Computed values

Q: What does rev-vdW-DF2 give for an adlayer of CH3 on Rh(211) (1.07 nm² cell) (remark: at best metastable in rev-vdW-DF2)?
A: The average E_ads at 11.2 adsorbates/nm², negative for exothermic adsorption is -1.70 eV.

Q: What does RPBE//rev-vdW-DF2 give for an adlayer of PF3 on Co/Si-terminated CoSi2(110) (1.21 nm² cell) (remark: not checked against measurements)?
A: The average E_ads at 0.8 adsorbates/nm², negative for exothermic adsorption is -0.94 eV, the average E_ads at 1.6 adsorbates/nm², negative for exothermic adsorption is -0.94 eV, the average E_ads at 2.5 adsorbates/nm², negative for exothermic adsorption is -0.91 eV, the average E_ads at 3.3 adsorbates/nm², negative for exothermic adsorption is -0.90 eV, the average E_ads at 4.1 adsorbates/nm², negative for exothermic adsorption is -0.71 eV and the average E_ads at 4.9 adsorbates/nm², negative for exothermic adsorption is -0.56 eV.